First-principles data

1. alpha-VIr [Cmmm], -1.5% uniaxial strain along [100], other dimensions held: DFT-PBEsol (remark: doubtful: the average over energy may be far from the value at the Fermi level itself, and can even change the other way) density of states within about 0.2 eV of the Fermi level 0.645 states/eV per atom
2. half-Heusler NbRuSb, -3.6% (001) biaxial strain, out-of-plane dimension fixed: hybrid DFT (HSE06) computed band gap 0.87 eV
3. tetragonal YSi2TaO8 [I-4m2, no. 119]: SG4 mean electron effective mass 1.88 electron masses
4. triclinic Ca3MgAs2N6 [P1, no. 1]: hybrid DFT (HSE06) (remark: doubtful: it includes the strain energy of another functional's geometry) energy of mixing from Mg2AsN3 and Ca2AsN3 in the Cmc21 structure 20.19 meV/atom
5. tetragonal Ca2IrH5 [I4mm, no. 107]: hybrid DFT (HSE06) computed band gap 1.60 eV
6. Mg3Zn2S2SeTe2 [Cm]: LDA+U (remark: doubtful: it includes the strain energy of another functional's geometry) energy of mixing from Zn5S2SeTe2 and Mg5S2SeTe2 in the Cm structure 40.69 meV/atom
7. hexagonal ZrNiSi [P63mc, no. 186]: DFT (r2SCAN) (remark: doubtful) resistivity at 300 K 46.2 μΩ cm
8. tetragonal Ni2CuIn [P4/mmm, no. 123]: PBEsol+DMFT largest lasting moment of a d shell in the paramagnet 0.056 μB, largest instantaneous moment of a d shell 0.966 μB, mass enhancement of the quasiparticles 1.358